First-principles data

formula  method  minimum interfacial distance [Å]  interfacial dipole shift [eV]
P4_2/mnm IrO2(110)/I4/mmm Sr3Ti2O7(001) stack  r²SCAN+rVV10  1.96  3.47
P-62m Pd2Si(11-21)/R-3c LaAlO3(0001) stack  r²SCAN+rVV10  1.71  2.26